DFT results

With GLLB-SC, we obtain for MoTe4W (P-3m1, no. 164) ((0001) in-plane biaxial strain of +1.6%, no out-of-plane cell relaxation) an electron effective mass m* of 0.77 m_0.
Calculations on Br7ClTaY (P1, no. 1) ((100) in-plane biaxial strain of +2.4%, no out-of-plane cell relaxation) with DFT-LDA yield an electron effective mass m* of 1.41 m_0.
With AM05, we obtain for BaClF (P4/nmm, no. 129) ((100)-plane biaxial strain: -1.5%) an electron effective mass m* of 0.59 m_0.
With r2SCAN meta-GGA, we obtain for Hf2LaNaO6 (P4/mmm, no. 123) (remark: doubtful) an electron effective mass m* of 1.28 m_0.
With DFT-LDA, we obtain for Sr2HfTiO6 (Amm2) (-1.5% biaxial strain in the (001) plane) (remark: doubtful: the differences between the cells may be largely numerical noise or rounding) an electron effective mass m* of 2.44 m_0.
With DFT (PBE), we obtain for LiNa2S3 (Amm2, no. 38) ((001)-plane biaxial strain: -2%) an electron effective mass m* of 0.32 m_0.
Calculations on ScGaAlN3 (I4mm) (-2% biaxial strain in the (001) plane) with DFT-LDA (remark: doubtful) yield an electron effective mass m* of 0.19 m_0.
With PBE+D3(BJ), we obtain for Mo2S3Se5W2 (P3m1, no. 156) ((0001)-plane biaxial strain: -0.75%) an electron effective mass m* of 0.52 m_0.